Relaxed structures from a DFT study of Hf on Si's site near the interface of pseudomorphic Si0.75Ge0.25 on Si(001)

They can include metastable forms and reference structures, such as a clean host or a free molecule. Learned potentials proposed many of the starting structures, and made any amorphous part.

A periodic cell (Ge30HfSi209, charge +2), relaxed in r2SCAN:
240
Lattice="12.174 0 0 0 12.174 0 0 0 32.9198" pbc="T T T"
Si 7.909 0.612 0.683
Si 11.559 1.868 0.688
Si 3.033 3.046 0.705
Si 6.675 4.3 0.685
Ge 10.34 5.49 0.709
Si 1.825 6.699 0.705
Si 5.463 7.94 0.703
Ge 9.116 9.148 0.71
Ge 0.623 10.323 0.686
Si 4.263 11.579 0.71
Si 6.099 6.123 2.049
Ge 0.006 0.041 2.08
Si 3.652 1.231 2.073
Ge 7.303 2.458 2.074
Si 10.964 3.651 2.097
Si 2.402 4.866 2.055
Si 9.745 7.325 2.113
Si 1.225 8.498 2.102
Si 4.848 9.756 2.081
Si 8.465 10.993 2.081
Ge 4.241 5.519 3.43
Si 7.903 6.731 3.429
Si 1.855 0.631 3.458
Si 5.462 1.819 3.451
Si 9.156 3.052 3.462
Si 0.597 4.297 3.452
Si 11.575 7.916 3.468
Si 3.032 9.16 3.462
Si 6.659 10.377 3.453
Ge 10.298 11.59 3.487
Si 6.078 0.03 4.832
Ge 8.522 4.899 4.839
Si -0.001 6.101 4.846
Si 3.601 7.341 4.831
Si 7.281 8.541 4.777
Si 10.965 9.735 4.817
Si 2.457 11.002 4.82
Si 9.711 1.271 4.878
Ge 1.203 2.457 4.857
Ge 4.861 3.649 4.864
Si 7.877 0.677 6.209
Si 6.697 4.281 6.248
Si 10.371 5.492 6.232
Si 1.813 6.714 6.218
Ge 5.467 7.912 6.193
Ge 9.12 9.113 6.179
Ge 0.61 10.397 6.214
Si 4.253 11.647 6.196
Si 11.526 1.849 6.253
Si 3.022 3.077 6.27
Si 12.155 0.057 7.633
Si 3.645 1.262 7.616
Si 7.288 2.477 7.615
Si 10.945 3.676 7.615
Si 2.419 4.904 7.609
Si 6.068 6.08 7.61
Si 9.706 7.282 7.586
Si 1.198 8.532 7.574
Ge 4.872 9.816 7.584
Ge 8.537 11.016 7.585
Si 7.89 6.697 8.95
Si 1.825 0.65 8.977
Si 5.467 1.884 8.986
Si 9.119 3.052 8.982
Si 0.595 4.307 8.975
Si 4.245 5.49 8.976
Ge 11.525 7.958 8.968
Ge 3 9.182 8.988
Si 6.711 10.4 8.961
Si 10.36 11.605 9.015
Si 1.178 2.47 10.322
Si 8.524 4.899 10.314
Si 12.156 6.118 10.335
Ge 7.331 8.568 10.334
Ge 6.111 0.053 10.362
Si 9.712 1.242 10.363
Si 4.844 3.696 10.385
Ge 3.65 7.308 10.396
Si 10.945 9.793 10.398
Si 2.365 11.02 10.373
Si 2.958 3.084 11.732
Si 6.728 4.333 11.721
Ge 10.324 5.54 11.741
Si 1.756 6.73 11.724
Si 5.512 7.96 11.728
Ge 4.224 11.613 11.75
Si 7.927 0.653 11.781
Ge 11.561 1.809 11.757
Si 9.136 9.194 11.769
Si 0.599 10.366 11.761
Si 7.299 2.487 13.138
Si 9.73 7.38 13.136
Si 1.239 8.549 13.113
Si 3.581 1.265 13.159
Ge 10.9 3.664 13.171
Si 2.266 4.983 13.158
Si 6.154 6.266 13.17
Ge 4.879 9.748 13.18
Si 8.528 11.001 13.155
Si 0 12.145 13.161
Hf 4.679 4.212 13.575
Si 1.819 0.544 14.53
Si 0.572 4.226 14.54
Si 7.976 6.741 14.54
Ge 11.581 7.952 14.512
Si 3.058 9.011 14.528
Si 6.738 10.363 14.542
Si 10.354 11.56 14.524
Ge 5.473 1.785 14.6
Si 9.065 3.082 14.559
Si 3.708 7.135 15.823
Ge 9.716 1.221 15.913
Ge 1.228 2.398 15.93
Si 8.505 4.901 15.922
Ge 0.003 6.068 15.938
Si 7.326 8.538 15.915
Si 10.949 9.768 15.923
Si 2.447 10.881 15.889
Si 6.099 12.111 15.983
Si 4.84 3.77 16.109
Si 5.487 7.841 17.216
Si 7.902 0.594 17.33
Si 11.556 1.813 17.324
Si 6.744 4.259 17.347
Si 10.323 5.457 17.311
Si 1.906 6.638 17.259
Si 9.144 9.125 17.289
Si 0.619 10.331 17.269
Si 4.237 11.516 17.282
Si 3.044 3 17.362
Si 1.247 8.495 18.615
Si 4.864 9.679 18.616
Si 3.656 1.164 18.68
Si 7.319 2.417 18.691
Si 10.951 3.641 18.672
Si 2.437 4.849 18.689
Si 6.101 6.09 18.674
Si 9.741 7.297 18.654
Si 8.523 10.931 18.665
Si 0.006 12.149 18.654
Si 1.822 0.577 20.027
Si 5.482 1.801 20.026
Si 9.143 3.02 20.042
Si 0.604 4.246 20.031
Si 4.274 5.461 20.026
Si 7.928 6.691 20.029
Si 11.59 7.886 19.989
Si 3.051 9.099 19.999
Si 6.69 10.305 19.997
Si 10.356 11.541 20.016
Si 9.752 1.19 21.387
Si 1.219 2.416 21.38
Si 4.874 3.633 21.383
Si 8.526 4.856 21.384
Si 0.002 6.077 21.381
Si 3.656 7.287 21.38
Si 7.307 8.508 21.386
Si 10.971 9.713 21.364
Si 2.439 10.926 21.375
Si 6.088 12.139 21.367
Si 7.918 0.579 22.73
Si 11.572 1.807 22.744
Si 3.045 3.03 22.737
Si 6.701 4.244 22.739
Si 10.351 5.468 22.741
Si 1.829 6.684 22.739
Si 5.48 7.898 22.74
Si 9.143 9.114 22.732
Si 0.613 10.325 22.735
Si 4.264 11.544 22.732
Si 3.654 1.202 24.091
Si 7.307 2.412 24.089
Si 10.96 3.64 24.097
Si 2.435 4.857 24.096
Si 6.088 6.072 24.097
Si 9.74 7.292 24.099
Si 1.218 8.508 24.101
Si 4.872 9.725 24.098
Si 8.531 10.94 24.097
Si 0.007 12.156 24.098
Si 5.48 1.813 25.45
Si 1.83 0.599 25.455
Si 9.131 3.029 25.451
Si 0.61 4.253 25.456
Si 4.261 5.468 25.454
Si 7.914 6.685 25.455
Si 11.565 7.904 25.459
Si 3.045 9.124 25.455
Si 6.7 10.336 25.454
Si 10.353 11.556 25.458
Si 9.741 1.211 26.817
Si 1.219 2.429 26.814
Si 4.87 3.642 26.809
Si 8.518 4.856 26.811
Si 12.172 6.08 26.817
Si 3.652 7.297 26.811
Si 7.306 8.512 26.814
Si 10.958 9.732 26.817
Si 2.438 10.951 26.815
Si 6.088 12.164 26.812
Si 7.91 0.606 28.172
Si 11.567 1.828 28.175
Si 3.046 3.042 28.171
Si 6.691 4.254 28.172
Si 10.343 5.47 28.171
Si 1.826 6.696 28.171
Si 5.477 7.908 28.168
Si 9.129 9.13 28.174
Si 0.611 10.348 28.172
Si 4.261 11.564 28.174
Si 0.003 0.002 29.53
Si 3.652 1.22 29.534
Si 7.298 2.431 29.534
Si 10.955 3.653 29.539
Si 2.436 4.872 29.528
Si 6.077 6.083 29.528
Si 9.731 7.299 29.526
Si 1.22 8.525 29.53
Si 4.871 9.735 29.524
Si 8.519 10.959 29.533
Si 1.825 0.616 30.893
Si 5.472 1.833 30.901
Si 9.122 3.045 30.892
Si 0.613 4.271 30.891
Si 4.253 5.486 30.897
Si 7.899 6.701 30.883
Si 11.56 7.913 30.877
Si 3.05 9.131 30.889
Si 6.689 10.354 30.888
Si 10.349 11.579 30.886
Si 8.492 4.874 32.236
Si 0.016 6.106 32.243
Si 7.271 8.522 32.24
Si 10.948 9.742 32.219
Si 2.468 10.968 32.237
Si 6.082 0.004 32.256
Si 9.738 1.226 32.257
Si 1.216 2.445 32.251
Si 4.853 3.661 32.26
Si 3.646 7.312 32.264

A periodic cell (Ge30HfSi209, charge +2), relaxed in HSE06:
240
Lattice="12.174 0 0 0 12.174 0 0 0 32.9198" pbc="T T T"
Si 7.918 0.59 0.68
Si 11.566 1.849 0.685
Si 3.04 3.023 0.704
Si 6.68 4.279 0.682
Ge 10.344 5.465 0.706
Si 1.832 6.676 0.7
Si 5.47 7.919 0.697
Ge 9.122 9.127 0.705
Ge 0.633 10.3 0.682
Si 4.273 11.557 0.707
Si 2.408 4.84 2.049
Si 6.108 6.101 2.043
Ge 0.018 0.017 2.077
Si 3.665 1.204 2.071
Ge 7.311 2.433 2.074
Si 10.97 3.623 2.098
Si 9.753 7.298 2.11
Si 1.234 8.469 2.098
Si 4.859 9.729 2.077
Si 8.474 10.969 2.079
Si 0.608 4.26 3.448
Ge 4.253 5.481 3.425
Si 7.914 6.695 3.425
Si 1.873 0.593 3.456
Si 5.474 1.778 3.454
Si 9.166 3.012 3.467
Si 11.586 7.875 3.461
Si 3.044 9.12 3.454
Si 6.673 10.338 3.45
Ge 10.312 11.554 3.486
Ge 8.534 4.862 4.842
Si 0.01 6.06 4.842
Si 3.613 7.302 4.827
Si 7.299 8.499 4.775
Si 10.982 9.687 4.811
Si 2.474 10.955 4.813
Si 6.094 12.155 4.832
Si 9.724 1.226 4.883
Ge 1.219 2.417 4.854
Ge 4.874 3.609 4.865
Si 7.893 0.619 6.214
Si 11.546 1.798 6.249
Si 10.391 5.44 6.232
Si 1.829 6.656 6.211
Ge 5.485 7.858 6.188
Ge 9.143 9.059 6.184
Ge 0.629 10.338 6.208
Si 4.266 11.593 6.192
Si 3.039 3.025 6.274
Si 6.712 4.226 6.255
Si 3.662 1.199 7.608
Si 7.311 2.413 7.612
Si 10.969 3.622 7.609
Si 2.436 4.855 7.61
Si 6.084 6.029 7.611
Si 9.734 7.224 7.596
Si 1.217 8.464 7.574
Ge 4.891 9.755 7.589
Ge 8.556 10.95 7.603
Si 12.172 12.167 7.618
Si 7.92 6.605 8.945
Si 1.829 0.591 8.954
Si 5.482 1.825 8.97
Si 9.15 2.993 8.967
Si 0.623 4.223 8.975
Si 4.274 5.4 8.978
Ge 11.559 7.899 8.992
Ge 3.009 9.129 8.999
Si 6.713 10.344 8.986
Si 10.389 11.549 9.02
Si 1.232 2.395 10.318
Si 8.525 4.807 10.311
Si 12.163 6.022 10.346
Ge 7.401 8.491 10.329
Ge 6.129 0.002 10.378
Si 9.736 1.184 10.358
Si 4.875 3.61 10.375
Ge 3.679 7.23 10.405
Si 10.97 9.738 10.412
Si 2.373 10.967 10.364
Ge 11.59 1.764 11.741
Si 3.026 2.971 11.692
Si 6.736 4.214 11.693
Ge 10.313 5.483 11.744
Ge 4.216 11.551 11.748
Si 7.959 0.61 11.785
Si 1.764 6.597 11.773
Si 5.598 7.842 11.769
Si 9.165 9.155 11.798
Si 0.626 10.319 11.773
Si 3.596 1.208 13.146
Si 7.327 2.441 13.114
Si 9.743 7.336 13.143
Si 1.257 8.495 13.147
Ge 10.92 3.619 13.174
Si 2.41 4.653 13.176
Si 6.251 5.932 13.193
Ge 4.908 9.697 13.196
Si 8.536 10.968 13.158
Si 0.007 12.105 13.172
Hf 3.839 6.752 13.566
Si 1.816 0.562 14.521
Ge 5.439 1.918 14.488
Si 9.064 3.073 14.548
Si 0.583 4.223 14.534
Si 7.969 6.74 14.547
Ge 11.573 7.941 14.541
Si 10.348 11.556 14.532
Si 3.025 9.126 14.633
Si 6.741 10.394 14.572
Si 6.066 0.042 15.924
Ge 9.71 1.229 15.918
Ge 1.207 2.402 15.934
Si 4.841 3.793 15.884
Si 8.53 4.909 15.916
Ge 0.027 6.063 15.949
Si 7.313 8.55 15.923
Si 10.942 9.779 15.938
Si 2.417 10.973 15.966
Si 3.693 7.202 16.11
Si 6.672 4.366 17.25
Si 7.863 0.63 17.308
Si 11.535 1.839 17.336
Si 3.047 3.142 17.265
Si 10.327 5.483 17.318
Si 5.511 7.986 17.336
Si 9.125 9.152 17.297
Si 0.583 10.366 17.311
Si 4.26 11.599 17.289
Si 1.811 6.731 17.387
Si 3.662 1.275 18.627
Si 7.264 2.486 18.624
Si 12.162 0.021 18.674
Si 10.941 3.671 18.679
Si 2.424 4.894 18.706
Si 6.088 6.137 18.683
Si 9.734 7.327 18.662
Si 1.194 8.567 18.7
Si 4.87 9.795 18.686
Si 8.503 10.978 18.661
Si 1.825 0.658 20
Si 5.468 1.871 20.012
Si 9.097 3.077 20.008
Si 0.588 4.282 20.042
Si 4.261 5.511 20.036
Si 7.917 6.729 20.036
Si 11.543 7.941 20.039
Si 3.039 9.169 20.03
Si 6.694 10.386 20.04
Si 10.329 11.586 20.022
Si 6.083 0.042 21.382
Si 9.715 1.244 21.37
Si 1.208 2.458 21.387
Si 4.863 3.682 21.39
Si 8.512 4.894 21.387
Si 12.163 6.114 21.392
Si 3.645 7.338 21.388
Si 7.296 8.551 21.392
Si 10.936 9.768 21.391
Si 2.436 11.003 21.372
Si 7.905 0.637 22.745
Si 11.547 1.848 22.732
Si 3.035 3.069 22.742
Si 6.69 4.283 22.747
Si 10.34 5.498 22.746
Si 1.819 6.723 22.742
Si 5.472 7.938 22.746
Si 0.601 10.383 22.729
Si 4.257 11.6 22.738
Si 9.119 9.155 22.754
Si 12.16 0.024 24.095
Si 3.645 1.244 24.101
Si 7.3 2.457 24.105
Si 10.95 3.671 24.101
Si 2.428 4.894 24.099
Si 6.08 6.109 24.102
Si 9.731 7.323 24.103
Si 1.211 8.553 24.092
Si 4.863 9.767 24.096
Si 8.51 10.982 24.106
Si 1.816 0.63 25.453
Si 5.473 1.842 25.458
Si 9.127 3.058 25.461
Si 0.604 4.278 25.457
Si 4.255 5.495 25.457
Si 7.908 6.71 25.461
Si 11.561 7.933 25.454
Si 3.037 9.153 25.452
Si 6.687 10.366 25.46
Si 10.341 11.584 25.46
Si 6.078 0.015 26.817
Si 9.735 1.233 26.822
Si 1.213 2.453 26.816
Si 4.865 3.667 26.814
Si 8.516 4.881 26.818
Si 12.169 6.104 26.813
Si 3.646 7.323 26.808
Si 7.3 8.536 26.814
Si 10.951 9.754 26.815
Si 2.428 10.976 26.811
Si 7.906 0.617 28.174
Si 11.565 1.839 28.177
Si 3.043 3.054 28.173
Si 6.69 4.266 28.175
Si 10.344 5.485 28.172
Si 1.825 6.708 28.169
Si 5.474 7.919 28.166
Si 9.127 9.141 28.173
Si 0.607 10.359 28.17
Si 4.253 11.577 28.174
Si 0.003 0.009 29.529
Si 3.649 1.228 29.535
Si 7.296 2.438 29.534
Si 10.955 3.662 29.538
Si 2.434 4.881 29.527
Si 6.075 6.091 29.527
Si 9.731 7.308 29.526
Si 1.218 8.532 29.528
Si 4.868 9.742 29.521
Si 8.518 10.966 29.532
Si 1.827 0.611 30.892
Si 5.474 1.827 30.9
Si 9.124 3.04 30.889
Si 0.617 4.266 30.889
Si 4.255 5.481 30.895
Si 7.901 6.696 30.88
Si 11.563 7.909 30.874
Si 3.053 9.126 30.885
Si 6.69 10.35 30.884
Si 10.351 11.575 30.883
Si 1.22 2.437 32.25
Si 8.493 4.864 32.232
Si 0.019 6.097 32.24
Si 7.273 8.513 32.235
Si 10.953 9.734 32.214
Si 2.476 10.959 32.234
Si 9.743 1.217 32.255
Si 4.855 3.652 32.258
Si 3.649 7.303 32.26
Si 6.087 12.168 32.253

A periodic cell (Ge30HfSi209, charge +2), relaxed in HSE06:
240
Lattice="12.174 0 0 0 12.174 0 0 0 32.9198" pbc="T T T"
Si 7.922 0.602 0.681
Si 11.57 1.858 0.684
Si 3.044 3.033 0.704
Si 6.686 4.292 0.684
Ge 10.351 5.48 0.709
Si 1.837 6.686 0.702
Si 5.476 7.929 0.702
Ge 9.128 9.138 0.709
Ge 0.637 10.309 0.683
Si 4.278 11.566 0.709
Si 6.12 6.115 2.048
Ge 0.025 0.03 2.076
Si 3.672 1.219 2.069
Ge 7.323 2.449 2.075
Si 10.982 3.639 2.096
Si 2.418 4.853 2.051
Si 9.765 7.317 2.115
Si 1.243 8.482 2.1
Si 4.869 9.742 2.082
Si 8.482 10.984 2.081
Si 5.483 1.801 3.449
Si 0.617 4.28 3.448
Ge 4.262 5.501 3.427
Si 7.928 6.716 3.43
Si 1.88 0.613 3.453
Si 9.181 3.036 3.466
Si 11.598 7.901 3.47
Si 3.053 9.139 3.456
Si 6.684 10.357 3.454
Ge 10.319 11.576 3.486
Si 6.106 0.011 4.826
Ge 8.554 4.885 4.845
Si 0.024 6.082 4.843
Si 3.627 7.324 4.829
Si 7.316 8.523 4.782
Si 10.995 9.721 4.819
Si 2.484 10.981 4.81
Si 9.743 1.256 4.882
Ge 1.232 2.44 4.852
Ge 4.888 3.631 4.864
Si 7.909 0.655 6.201
Si 10.411 5.468 6.243
Si 1.84 6.687 6.21
Ge 5.498 7.888 6.191
Ge 9.161 9.086 6.194
Ge 0.64 10.384 6.215
Si 4.277 11.625 6.181
Si 11.564 1.831 6.257
Si 3.05 3.054 6.271
Si 6.729 4.256 6.25
Si 0.028 0.048 7.644
Si 3.677 1.231 7.604
Si 7.33 2.445 7.604
Si 10.996 3.654 7.624
Si 2.454 4.884 7.606
Si 6.104 6.057 7.608
Si 9.755 7.25 7.609
Si 1.227 8.506 7.562
Ge 4.904 9.799 7.576
Ge 8.569 10.996 7.589
Si 1.868 0.649 8.994
Si 5.501 1.851 8.955
Si 9.167 3.023 8.968
Si 0.654 4.274 8.998
Si 4.285 5.449 8.969
Si 7.932 6.653 8.953
Ge 11.59 7.923 9.001
Ge 3.021 9.165 8.971
Si 6.736 10.383 8.965
Si 10.4 11.59 9.012
Si 4.9 3.645 10.346
Si 8.538 4.838 10.306
Ge 7.343 8.53 10.323
Ge 6.138 0.035 10.365
Si 9.757 1.222 10.363
Si 1.288 2.479 10.375
Si 0.075 6.077 10.387
Ge 3.683 7.287 10.367
Si 10.973 9.775 10.394
Si 2.39 10.993 10.363
Ge 11.623 1.804 11.748
Si 6.751 4.226 11.686
Ge 10.36 5.497 11.716
Si 5.527 7.917 11.732
Si 9.14 9.188 11.746
Ge 4.237 11.576 11.745
Si 7.973 0.631 11.78
Si 3.123 3.069 11.786
Si 1.875 6.709 11.814
Si 0.614 10.36 11.756
Si 6.027 6.026 12.975
Si 3.628 1.224 13.15
Si 7.351 2.458 13.116
Si 2.468 4.877 13.138
Si 9.744 7.359 13.072
Si 1.231 8.55 13.119
Si 8.535 10.973 13.149
Ge 11.015 3.675 13.178
Ge 4.874 9.705 13.173
Si 0.018 12.138 13.165
Si 1.827 0.592 14.52
Ge 5.515 1.767 14.515
Si 9.122 3.071 14.534
Si 7.954 6.71 14.451
Ge 11.55 7.958 14.515
Si 2.992 9.162 14.548
Si 6.728 10.341 14.534
Si 10.352 11.56 14.514
Si 0.72 4.288 14.579
Hf 5.592 5.925 15.521
Ge 9.713 1.215 15.917
Ge 1.219 2.407 15.943
Si 4.748 3.538 15.901
Si 8.498 4.874 15.901
Ge 12.159 6.089 15.945
Si 3.461 7.319 15.885
Si 7.294 8.511 15.896
Si 10.919 9.776 15.925
Si 2.397 10.969 15.912
Si 6.084 12.107 15.933
Si 7.873 0.569 17.3
Si 11.538 1.822 17.331
Si 6.683 4.186 17.324
Si 10.294 5.469 17.317
Si 5.415 7.975 17.31
Si 9.112 9.112 17.29
Si 0.577 10.359 17.287
Si 4.225 11.562 17.27
Si 3.037 3.006 17.373
Si 1.79 6.718 17.381
Si 6.05 6.083 18.65
Si 3.629 1.175 18.694
Si 7.291 2.369 18.695
Si 10.924 3.647 18.67
Si 2.415 4.862 18.679
Si 9.721 7.305 18.663
Si 1.168 8.553 18.687
Si 4.815 9.785 18.691
Si 8.495 10.933 18.663
Si 12.15 12.166 18.671
Si 1.796 0.588 20.042
Si 5.445 1.811 20.043
Si 9.112 3.035 20.036
Si 0.581 4.259 20.028
Si 4.234 5.472 20.031
Si 7.894 6.696 20.009
Si 11.533 7.916 20.041
Si 3.003 9.125 20.041
Si 6.677 10.339 20.03
Si 10.324 11.548 20.022
Si 9.718 1.2 21.386
Si 1.194 2.429 21.383
Si 4.854 3.649 21.391
Si 8.49 4.865 21.378
Si 12.153 6.085 21.386
Si 3.633 7.301 21.39
Si 7.273 8.511 21.384
Si 10.926 9.736 21.398
Si 2.412 10.951 21.406
Si 6.072 12.164 21.397
Si 11.545 1.819 22.742
Si 3.021 3.042 22.741
Si 6.677 4.256 22.749
Si 10.324 5.475 22.737
Si 1.806 6.69 22.745
Si 5.457 7.907 22.75
Si 9.103 9.122 22.748
Si 7.898 0.598 22.751
Si 0.584 10.337 22.754
Si 4.243 11.561 22.753
Si 3.637 1.219 24.102
Si 7.291 2.429 24.103
Si 10.936 3.648 24.097
Si 2.418 4.866 24.102
Si 6.072 6.083 24.106
Si 9.721 7.297 24.102
Si 1.201 8.515 24.108
Si 4.856 9.736 24.107
Si 8.504 10.949 24.11
Si 12.157 12.171 24.105
Si 1.812 0.61 25.46
Si 5.465 1.824 25.459
Si 9.117 3.037 25.461
Si 0.591 4.259 25.456
Si 4.246 5.474 25.46
Si 7.9 6.689 25.462
Si 11.549 7.906 25.462
Si 3.03 9.129 25.461
Si 6.681 10.343 25.467
Si 10.334 11.56 25.464
Si 6.075 -0.001 26.82
Si 9.73 1.215 26.822
Si 1.207 2.437 26.817
Si 4.861 3.65 26.817
Si 8.51 4.863 26.82
Si 12.162 6.083 26.82
Si 3.643 7.303 26.815
Si 7.298 8.517 26.819
Si 10.949 9.736 26.82
Si 2.427 10.959 26.816
Si 7.902 0.607 28.176
Si 11.56 1.828 28.178
Si 3.037 3.045 28.174
Si 6.685 4.256 28.177
Si 10.337 5.471 28.176
Si 1.82 6.696 28.172
Si 5.472 7.908 28.17
Si 9.124 9.13 28.177
Si 0.605 10.347 28.173
Si 4.251 11.566 28.178
Si 0.004 0.001 29.53
Si 3.649 1.222 29.536
Si 7.296 2.432 29.537
Si 10.954 3.652 29.541
Si 2.435 4.874 29.53
Si 6.077 6.084 29.531
Si 9.732 7.3 29.529
Si 1.22 8.525 29.531
Si 4.871 9.736 29.525
Si 8.519 10.959 29.535
Si 1.828 0.61 30.894
Si 5.473 1.828 30.902
Si 9.124 3.04 30.893
Si 0.616 4.265 30.89
Si 4.256 5.481 30.898
Si 7.902 6.697 30.883
Si 11.564 7.908 30.876
Si 3.055 9.125 30.888
Si 6.691 10.35 30.888
Si 10.352 11.574 30.884
Si 8.499 4.87 32.235
Si 0.025 6.1 32.241
Si 7.279 8.518 32.239
Si 10.958 9.737 32.215
Si 2.481 10.962 32.236
Si 6.091 -0.001 32.255
Si 9.747 1.22 32.256
Si 1.225 2.44 32.25
Si 4.861 3.656 32.261
Si 3.655 7.307 32.264
